Simulation summary

## one F atom on free-standing graphene with a four-atom hole (one C and its three neighbours) whose 6 rim atoms each carry one H
rev-vdW-DF2 on r2SCAN+rVV10 geometries results
remark: barely checked against measurements
adsorption energy at the most favorable site (isolated-atom reference, positive if exothermic): 3.47 eV
adsorption energy referenced to ½ F2, at the deepest site: -2.29 eV
energy of the most stable site referenced to the pristine-sheet adatom: -1.58 eV

## Ru in P63/mmc, Ti-S pair (Ti on Ru's site and S on Ru's site), 96-site supercell
DFT (r2SCAN) results
remark: this method missed its lab check on indium's pairs in Cu and Ag
binding energy Eb in the most energetically favorable arrangement identified (positive values indicate attraction): 0.343 eV

## one Mn atom on free-standing pristine monolayer h-BN, at 2% biaxial tension
r2SCAN+rVV10 results
remark: this method missed its lab check
adsorption energy at the most stable site, relative to the isolated atom (positive = bound): 0.16 eV
relative energy of the permeation transition state (reference: isolated atom): 5.43 eV
most favourable site energy per Mn atom relative to bulk Mn: 3.29 eV
energy change on moving one Mn atom from the bulk to the transition state for crossing the sheet: 8.88 eV

## one W atom on defect-free freestanding single-layer 1T-PtSe2
HSE06+rVV10 on r2SCAN+rVV10 geometries results
remark: the same calculation in r2SCAN+rVV10 missed its lab check; may not be converged; at its deepest site the atom has taken the place of one Pt, which it pushed off
adsorption energy at the most stable site, relative to the isolated atom (positive = bound): 5.36 eV

## Mo in Im-3m, pair of substitutional tantalum (replacing molybdenum) and interstitial carbon atoms, 108-atom host supercell
RPBE on rescaled r2SCAN geometries results
remark: not checked against measurements
binding energy Eb in the most energetically favorable arrangement identified (positive values indicate attraction): 0.145 eV

## one Si atom on free-standing graphene with a divacancy rebuilt as three pentagons and three heptagons
rev-vdW-DF2 on r2SCAN+rVV10 geometries results
remark: barely checked against measurements
adsorption energy at the most favorable site (isolated-atom reference, positive if exothermic): 3.14 eV
energy of the most stable site referenced to the pristine-sheet adatom: -2.46 eV

## one Cs atom on free-standing monolayer 1T-HfS2 with one S vacancy in the upper face
RPBE on r2SCAN+rVV10 geometries results
remark: the same calculation in r2SCAN+rVV10 missed its lab check
adsorption energy at the most stable site, relative to the isolated atom (positive = bound): 2.28 eV
most favourable site energy, adatom on the perfect sheet taken as zero: 0.19 eV

## one Ga atom on free-standing monolayer 1T-ZrS2 with two S vacancies, one in each face and as close as they can be
r2SCAN+rVV10 results
remark: this method missed its lab check; the empty opening is metastable
adsorption energy at the most stable site, relative to the isolated atom (positive = bound): 2.36 eV
most favourable site energy per Ga atom relative to bulk Ga: 0.67 eV
most favourable site energy, adatom on the perfect sheet taken as zero: 0.12 eV

## one Hf atom on free-standing monolayer 1H-WSe2 with a vacancy of one W and three of its Se neighbours (cut from the upper face)
RPBE on r2SCAN+rVV10 geometries results
remark: the same calculation in r2SCAN+rVV10 missed its lab check
adsorption energy at the most stable site, relative to the isolated atom (positive = bound): 7.62 eV
most favourable site energy, adatom on the perfect sheet taken as zero: -6.63 eV

## one cesium atom on free-standing monolayer 1H-MoTe2 with oxygen in place of one tellurium of the upper face
rev-vdW-DF2 on r2SCAN+rVV10 geometries results
remark: the same calculation in r2SCAN+rVV10 missed its lab check
adsorption energy at the most stable site, relative to the isolated atom (positive = bound): 2.23 eV
relative energy of the permeation transition state (reference: isolated atom): 4.61 eV
most favourable site energy, adatom on the perfect sheet taken as zero: -0.83 eV
transition-state energy of through-layer migration, adatom on the pristine layer as reference: 6.00 eV

## 1H-MoTe2 monolayer, free-standing, with one top-side Te point vacancy and one Sr atom
RPBE on r2SCAN+rVV10 geometries results
remark: the same calculation in r2SCAN+rVV10 missed its lab check
adsorption energy at the most stable site, relative to the isolated atom (positive = bound): 2.77 eV
relative energy of the permeation transition state (reference: isolated atom): 1.75 eV
most favourable site energy, adatom on the perfect sheet taken as zero: -2.35 eV
transition-state energy of through-layer migration, adatom on the pristine layer as reference: 2.17 eV